spinel Sn$_{2}$GeN$_{4}$
functional: HSE06
smallest HSE06 direct gap between the first and second conduction bands near the band edge (up to 5 eV): 0.46 eV